Simulation summary

According to rev-vdW-DF2, Mo2SeTe3 (P3m1) (-1.2% biaxial strain in the (0001) plane) has a hole mass (harmonic mean over directions) of 2.320 m_e, an energy relative to the unstrained cell of 3.823 meV/atom and a mean in-plane stress, positive in tension of -2.069 GPa.

At the rev-vdW-DF2 level, Mo4S4Se3Te (Pm, monoclinic) shows a hole mass (harmonic mean over directions) of 1.005 m_e.

At the r2SCAN meta-GGA level, NbTaK2O6 (Pm, monoclinic) (remark: doubtful) shows a hole mass (harmonic mean over directions) of 1.524 m_e.

At the BLYP level, Hf3Ge3N8 (R3, rhombohedral) shows a hole mass (harmonic mean over directions) of 1.419 m_e.

At the r²SCAN+D3(BJ) level, CrO3 (Ama2) (+1% uniaxial strain along [100]) (remark: doubtful) shows a hole mass (harmonic mean over directions) of 2.178 m_e.

At the r2SCAN meta-GGA level, RbKSe3 (Cmc21) (on the lattice of RbKS3) shows a hole mass (harmonic mean over directions) of 1.329 m_e.

According to AM05, Pb3SnTi2O9 (P4/mmm) (remark: doubtful) has a hole mass (harmonic mean over directions) of 0.497 m_e.

At the WC level, MgZn2Te3 (P3m1) shows a hole mass (harmonic mean over directions) of 0.231 m_e.

According to r2SCAN meta-GGA, Zn3Cd2S4Se (R3m, rhombohedral) has a hole mass (harmonic mean over directions) of 0.370 m_e.

According to r²SCAN+rVV10, YAl2N3 (P-3m1) has a hole mass (harmonic mean over directions) of 0.443 m_e.

At the GGA-PBEsol level, ordered SnS1.25Se0.75 (Cm, monoclinic) (-1.5% biaxial strain in the (001) plane) shows a hole mass (harmonic mean over directions) of 0.566 m_e, an energy relative to the unstrained cell of 3.348 meV/atom and a mean in-plane stress, positive in tension of -1.462 GPa.

At the r2SCAN meta-GGA level, Ni4Sc3YSb4 (P-43m, cubic) (at 12 GPa) shows a hole mass (harmonic mean over directions) of 0.315 m_e.